According to rSCAN, HgGe$_{2}$Br$_{6}$ [#164] (remark: doubtful: it includes the strain energy of another functional's geometry) has a heat of formation of -0.66 eV/atom. At the MACE-MPA-0 (machine-learned potential) level, Hf$_{4}$Zr$_{3}$Mn [#25] shows a heat of formation of 0.06 eV/atom. At the PBE level, Zn4S2SeTe [P1] (P1 order with 50% unlike pairs) shows a heat of formation of -0.65 eV/atom. According to LDA, Li3PSeS3 [Aem2] (remark: doubtful: it includes the strain energy of another functional's geometry) has a heat of formation of -0.98 eV/atom. According to LDA, CrS2 [R-3m] (remark: doubtful: it includes the strain energy of another functional's geometry) has a heat of formation of -0.68 eV/atom. According to PBEsol, ScYGaN$_{3}$ [#156] has a heat of formation of -1.30 eV/atom. At the SevenNet-l3i5+D3(BJ) (machine-learned potential) level, MgTiO$_{3}$ (magnesium titanate) [#99] shows a heat of formation of -2.77 eV/atom. In the lab, MgTiO3 (R-3) shows a formation enthalpy of -1573.6 kJ/mol. According to PBEsol, La$_{2}$Pd$_{2}$Pb [#127] has a heat of formation of -0.83 eV/atom. At the PET-OMat-S (machine-learned potential) level, BiTe$_{3}$ [#160] shows a heat of formation of 0.06 eV/atom. According to r2SCAN, Hf3NbO8 [P2/m] has a heat of formation of -3.47 eV/atom. At the r2SCAN level, alpha-quartz GeO2 [P3121] (remark: doubtful: it includes the strain energy of another functional's geometry) shows a heat of formation of -1.72 eV/atom. As measured, GeO2 (P3121) has a formation enthalpy of -131.7 kcal/mol (quartz type). According to MACE-MPA-0 (machine-learned potential), KTiPBr [R3m] has a heat of formation of -0.96 eV/atom.